Calculated properties

At the r²SCAN+D3(BJ) level, a (010) slab of Pt<sub>5</sub>PdGe<sub>2</sub>Si in No. 38 (22.8 Å thin film) shows a density of states within about 0.2 eV of the Fermi energy of 0.239 states/eV per atom.